Calculated properties

Compound, Case, Method, Remark, Result
polar orthorhombic (Pca21) Hf0.5Zr0.5O2 with Ge on 6.25% of the cation sites, "(111) film at -2% biaxial strain, one quasi-random Hf15Zr15Ge2O64 cell, uniform polarization reversal through the tetragonal structure", r²SCAN, not checked against measurements; the tetragonal structure is distorted, "ferroelectric switching energy barrier 14.4 meV per formula unit; energy offset of the reversed-polarization state from the starting state, without dopant migration -0.3 meV per formula unit; Psp (half the switching charge along c) 44.7 μC cm⁻²"
polar orthorhombic (Pca21) Hf0.5Zr0.5O2 with La on 6.25% of the cation sites and compensating vacancies on 1.56% of the O sites, "(111) film at -1% biaxial strain, one quasi-random Hf15Zr15La2O63 cell, uniform polarization reversal with the polar and spacer layers swapping roles", HSE06 on r²SCAN+rVV10 geometries, not checked against measurements, ferroelectric switching energy barrier 47.4 meV per formula unit
Mg/Ta co-substituted wurtzite GaN with cation-site fractions of 25% Mg and 12.5% Ta, "stress-free, one quasi-random Ga30Mg12Ta6N48 cell, lowest unconstrained path found for polarization reversal in 48 formula units", HSE06 on r²SCAN+rVV10 geometries, not checked against measurements, ferroelectric switching energy barrier 71.1 meV per formula unit
wurtzite-type Al0.75Sc0.25N with yttrium substituted on 16.7% of the cation sites, "(0001) film at +3% biaxial strain, one quasi-random Al28Sc12Y8N48 cell, uniform polarization reversal through the layered hexagonal structure", PBEsol, not checked against measurements, "ferroelectric switching energy barrier 64.9 meV per formula unit; energy offset of the reversed-polarization state from the starting state, without dopant migration 3.1 meV per formula unit"
polar orthorhombic (Pca21) ZrO2 with Lu on 3.12% of the cation sites and Ta on 3.12% of the cation sites, "stress-free, one quasi-random Zr30LuTaO64 cell, uniform polarization reversal with oxygen crossing the cation planes, through Pbcm", LDA, not checked against measurements, "ferroelectric switching energy barrier 132.7 meV per formula unit; energy offset of the reversed-polarization state from the starting state, without dopant migration 0.0 meV per formula unit; Psp (half the switching charge along c) 66.2 μC cm⁻²"
wurtzite AlN with a Sc cation site fraction of 33.3% and every dopant column along c fully occupied, "stress-free, Al32Sc16N48 cell, uniform polarization reversal through the layered hexagonal structure", PBEsol, not checked against measurements, "ferroelectric switching energy barrier 72.2 meV per formula unit; energy offset of the reversed-polarization state from the starting state, without dopant migration 0.0 meV per formula unit"
wurtzite-type ZnO with magnesium substituted on 58.3% of the cation sites, "stress-free, one quasi-random Mg28Zn20O48 cell, uniform polarization reversal through the layered hexagonal structure", r²SCAN+rVV10, not checked against measurements, "ferroelectric switching energy barrier 23.6 meV per formula unit; energy offset of the reversed-polarization state from the starting state, without dopant migration -0.1 meV per formula unit"
polar orthorhombic (Pca21) ZrO2 with Te on 12.5% of the cation sites, "stress-free, one quasi-random Zr28Te4O64 cell, lowest unconstrained path found for polarization reversal in 32 formula units", r²SCAN, not checked against measurements, ferroelectric switching energy barrier 53.3 meV per formula unit
polar orthorhombic (Pca21) HfO2 with Al on 6.25% of the cation sites and compensating vacancies on 1.56% of the O sites, "stress-free, one quasi-random Hf30Al2O63 cell, uniform polarization reversal through the tetragonal structure", HSE06 on r²SCAN+rVV10 geometries, not checked against measurements; the tetragonal structure is distorted, ferroelectric switching energy barrier 54.4 meV per formula unit
wurtzite-type GaN with antimony substituted on 25% of the cation sites, "stress-free, one quasi-random Ga36Sb12N48 cell, uniform polarization reversal through the layered hexagonal structure", r²SCAN, not checked against measurements; an electronic state is unsure, "ferroelectric switching energy barrier 424.8 meV per formula unit; energy offset of the reversed-polarization state from the starting state, without dopant migration 40.1 meV per formula unit"
wurtzite-type AlN with scandium substituted on 41.7% of the cation sites, "(0001) film at +1% biaxial strain, one quasi-random Al28Sc20N48 cell, lowest unconstrained path found for polarization reversal in 48 formula units", r²SCAN, not checked against measurements, ferroelectric switching energy barrier 46.2 meV per formula unit
polar orthorhombic (Pca21) ZrO2 with Y on 12.5% of the cation sites and Ta on 12.5% of the cation sites, "stress-free, one quasi-random Zr24Y4Ta4O64 cell, uniform polarization reversal with oxygen crossing the cation planes, through Pbcm", PBEsol, not checked against measurements, "ferroelectric switching energy barrier 127.9 meV per formula unit; energy offset of the reversed-polarization state from the starting state, without dopant migration -0.1 meV per formula unit; Psp (half the switching charge along c) 67.0 μC cm⁻²"
wurtzite GaN with Si on 12.5% of the cation sites and compensating vacancies on 4.17% of the cation sites, "stress-free, one quasi-random Ga40Si6N48 cell, lowest unconstrained path found for polarization reversal in 48 formula units", PBEsol, not checked against measurements, ferroelectric switching energy barrier 93.8 meV per formula unit
polar orthorhombic (Pca21) ZrO2 with Sc on 6.25% of the cation sites and Nb on 6.25% of the cation sites, "stress-free, one quasi-random Zr28Sc2Nb2O64 cell, uniform polarization reversal through the tetragonal structure", LDA, not checked against measurements, "ferroelectric switching energy barrier 39.1 meV per formula unit; energy offset of the reversed-polarization state from the starting state, without dopant migration -0.5 meV per formula unit; Psp (half the switching charge along c) 57.1 μC cm⁻²"
polar orthorhombic (Pca21) Hf0.5Zr0.5O2 with Y on 6.25% of the cation sites and compensating vacancies on 1.56% of the O sites, "(001) film at -1% biaxial strain, one quasi-random Hf15Zr15Y2O63 cell, uniform polarization reversal with oxygen crossing the cation planes, through Pbcm", r²SCAN+rVV10, not checked against measurements, "ferroelectric switching energy barrier 146.8 meV per formula unit; energy offset of the reversed-polarization state from the starting state, without dopant migration 3.1 meV per formula unit; Psp (half the switching charge along c) 66.2 μC cm⁻²"
"Hf0.5Zr0.5O2 in the polar orthorhombic Pca2_1 structure with Gd replacing 6.25% and Si replacing 3.12% of the cations, charge-balanced by vacancies on 1.56% of the O sites", "stress-free, one quasi-random Zr15Hf14Gd2SiO63 cell, uniform polarization reversal through the tetragonal structure", r²SCAN, not checked against measurements, "ferroelectric switching energy barrier 44.7 meV per formula unit; energy offset of the reversed-polarization state from the starting state, without dopant migration 35.2 meV per formula unit; Psp (half the switching charge along c) 42.0 μC cm⁻²"